Simulation summary

Crystal	Case	Functional	Remark	Result
amorphous GeSe2	one N2 molecule	rev-vdW-DF2 on r2SCAN+rVV10 geometries	not checked against measurements; a learned potential made the glass; in some cells counted from a lower form of the glass, or the top is approximate, as no saddle converged	activation energy for diffusion, from the most stable site to the top of the easiest path through the glass (median of 5 cells) 0.83 eV
a-SiCN:H with 21 at.% H (modeled as Si₄₆N₃₂C₂₆H₂₈)	one NH3 molecule, at one cell's bottleneck, in a ring of 10 Si, 6 C and 4 N atoms, centred 1.79 Å from the nearest atom of the undisturbed glass, closest contact H to N 1.85 Å	r2SCAN+rVV10	not checked against measurements; the glass is a bond-switching model; for the intact gas, which may also react with the glass; counted from a lower form of the glass	E_TS − E_min for diffusion (TS: highest point of the easiest path through the glass, min: lowest-energy site) 2.21 eV
amorphous GeS2	one Ne atom, at one cell's bottleneck, in a ring of 9 Ge and 8 S atoms, centred 2.4 Å from the nearest atom of the undisturbed glass, closest contact Ne to S 2.84 Å	PBE0-D3(BJ) on r2SCAN+rVV10 geometries	not checked against measurements; a learned potential made the glass; a lower site may be missing; the top is approximate, as no saddle converged	E_TS − E_min for diffusion (TS: highest point of the easiest path through the glass, min: lowest-energy site) 0.40 eV
amorphous SiBCN with 8 at.% H (Si₂₈B₂₄N₅₄C₈H₁₀ model)	one NO molecule, at one cell's bottleneck, in a ring of 8 Si, 3 B and 11 N atoms, centred 1.95 Å from the nearest atom of the undisturbed glass, closest contact O to H 2.00 Å	r2SCAN on r2SCAN+rVV10 geometries	not checked against measurements; the glass is a bond-switching model; the search can miss sites where the gas takes an electron or reacts; for the intact gas, which may also react with the glass; counted from a lower form of the glass	E_TS − E_min for diffusion (TS: highest point of the easiest path through the glass, min: lowest-energy site) 1.17 eV
non-crystalline HfAl₂O₅	one N2 molecule	r2SCAN+rVV10	not checked against measurements; a learned potential made the glass; for the intact gas, which may also react with the glass; in some cells counted from a lower form of the glass, or the gas is partly an ion, which semilocal DFT favours, or one of the path's saddles is unconfirmed, so the barrier may be too low, or a lower path may be missing, or the gas reacts beyond the saddle	activation energy for diffusion, from the most stable site to the top of the easiest path through the glass (median of 5 cells) 3.72 eV; diffusion barrier including zero-point energy, from the lowest-energy site to the top of the easiest path through the glass (median over 5 cells) 3.71 eV
non-crystalline La₂Si₂O₇	one H2O molecule, at one cell's bottleneck, in a ring of 2 La, 3 Si and 5 O atoms, centred 1.29 Å from the nearest atom of the undisturbed glass, closest contact H to O 1.82 Å	rev-vdW-DF2 on r2SCAN+rVV10 geometries	not checked against measurements; a learned potential made the glass; bonds of the glass change; for the intact gas, which may also react with the glass; a lower path may be missing; counted from a lower form of the glass	E_TS − E_min for diffusion (TS: highest point of the easiest path through the glass, min: lowest-energy site) 2.18 eV
non-crystalline TiSi₂O₆	one He atom, at one cell's bottleneck, in a ring of 3 Ti, 3 Si and 6 O atoms, centred 2.26 Å from the nearest atom of the undisturbed glass, closest contact He to O 2.40 Å	r2SCAN+rVV10	not checked against measurements; a learned potential made the glass; counted from a lower form of the glass	E_TS − E_min for diffusion (TS: highest point of the easiest path through the glass, min: lowest-energy site) 0.29 eV